DFT results

Compound	Space group	System	Functional	Remark	m_e* [m0]	experiment
Sc2Se2Te	R3m	-	r2SCAN+rVV10	-	0.51	-
monoclinic C₂H₁₀BN	P2₁/c, no. 14	under 1.5 GPa pressure	rVV10	doubtful	2.00	-
rhombohedral CdS	R3m, no. 160	-	PBEsol	-	0.12	CdS (wurtzite, P63mc): electron mass = 0.21 m_e (300 K)
rhombohedral MgCd₃SeTe₃	R3m, no. 160	-	BLYP	-	0.09	-
tetragonal Ta₄Os₂NiPdSn₄	I4̄, no. 82	+1.5% biaxial strain parallel to (001)	PBEsol	-	0.70	-
orthorhombic CsPbIBr₂	Cmc2₁, no. 36	-	r²SCAN	-	0.57	-
rhombohedral CBrN	R3m, no. 160	-	HSE06+D3	-	0.82	-
triclinic AgHg₂ScSe₂S₂	P1, no. 1	-	r²SCAN	-	0.27	-